Calculated properties

r²SCAN molecular dynamics run on (2×1)-reconstructed silicon (100) surface with one bromine atom bonded to each dimer atom, one impact of a neutral 25 eV F atom, normal-incidence trajectory, lateral offset 0.93 Å from Br (2.1 Å above top) and 0.70 Å from Si (at top), T = 0 K, depths from the top host atom (positive into the slab) (remark: one trajectory, not a mean) finished: kinetic energy of the projectile at t = 561.2 fs = 0.35 eV
r²SCAN molecular dynamics run on α-quartz SiO2(0001) with 9.7 geminal silanols per nm² after substituting Cl for 6.3 OH per nm², one impact of a neutral 25 eV Ar atom, normal impact, in-plane distance from the aim point 1.52 Å for Cl (height 0.7 Å) and 1.33 Å for O (depth 2.2 Å), sample at 0 K, depths referenced to the topmost host atom, negative outward (remark: one trajectory, not a mean) finished: kinetic energy of the projectile at t = 39.4 fs = 14.63 eV, kinetic energy of the projectile at t = 46.9 fs = 13.35 eV, kinetic energy of the projectile at t = 57.4 fs = 6.15 eV, kinetic energy of the projectile at t = 99.4 fs = 0.97 eV, kinetic energy of the projectile at t = 259.9 fs = 0.24 eV, kinetic energy of the projectile at t = 393.4 fs = 1.59 eV
r²SCAN molecular dynamics run on HfO2(-111) (monoclinic, clean surface), one impact of a neutral 50 eV Kr atom, incidence along the surface normal, impact parameter 0.80 Å with respect to O at 1.2 Å depth and 1.59 Å with respect to Hf at 1.2 Å depth, surface temperature 0 K, depth counted downward from the top host atom (remark: one trajectory, not a mean) finished: kinetic energy of the projectile at t = 35.7 fs = 19.45 eV, kinetic energy of the projectile at t = 42.8 fs = 15.56 eV, kinetic energy of the projectile at t = 141.3 fs = 0.22 eV, kinetic energy of the projectile at t = 263.6 fs = 0.90 eV, kinetic energy of the projectile at t = 372.1 fs = 1.75 eV, kinetic energy of the projectile at t = 492.1 fs = 2.13 eV